Calculated properties

- a-GeSe, reaction Ge-Se + NH3 → Ge-NH2 + H-Se of one molecule with one Ge-Se bond, for one 2.43 Å bond between the attacked Ge (bound to 2 Se, 2 Ge) and the leaving Se (bound to 2 Ge, bond angle 94°), selected for a low-energy transition state: r2SCAN on r2SCAN+rVV10 geometries (remark: barely checked against measurements; a learned potential made the glass; probably about 0.2 eV too low, to judge by coupled cluster on molecules; the highest of 2 saddles) ΔE‡ (relative to the separated gas molecule and glass) 1.30 eV, barrier to reaction from the molecule's energetically most favourable state beside the bond 1.40 eV
- transition state of the gas-phase silylation MoH2(EtCp)2 + SiH4 → MoH2(EtCp)(SiH3) + EtCpH, triplet path; EtCpH: 1-ethylcyclopentadiene: ωB97X-D3(BJ) spin density summed over the first reactant's atoms 1.92
- initially bare InP(110), after adsorbing 20.4 F per nm², 1.47 nm² cell: HSE06//r2SCAN+rVV10 (remark: a rebuilt layer, which a real surface needn't reach; r2SCAN+rVV10 missed its lab check on level shifts) change in vacuum level on surface modification, aligned to the potential in the slab interior 1.13 eV
- alpha-Al2O3, arsenic substitutional on oxygen (As(O)), overall spin moment 1 μB when the defect charge is 0, 0 μB when it is -1: DFT-r2SCAN (remark: such values missed their lab check) ΔE_rel at q = 0, initial geometry q = -1 1.13 eV, Huang–Rhys factor in charge state 0, starting from the geometry of charge state -1 15, effective vibrational quantum ħΩ at charge 0 along the generalized coordinate Q between charge states 0 and -1 63 meV, ΔE_rel at q = -1, initial geometry q = 0 1.16 eV, Huang–Rhys factor in charge state -1, starting from the geometry of charge state 0 16, effective vibrational quantum ħΩ at charge -1 along the generalized coordinate Q between charge states 0 and -1 64 meV